Calculated properties

Formula	Space group	Method	Result
Fe8VS8	Fm-3m	r²SCAN	ρ_calc 4.28 g/cm^3; signed distance to the hull of all other phases (positive above) 32 meV atom⁻¹; crystal binding energy relative to isolated atoms 4.43 eV/atom; total DOS at the Fermi energy 0.42 per eV per atom
Sr2VO4F	P21/c, No. 14	r²SCAN	ρ_calc 4.19 g/cm^3; signed distance to the hull of all other phases (positive above) 47 meV atom⁻¹; crystal binding energy relative to isolated atoms 5.87 eV/atom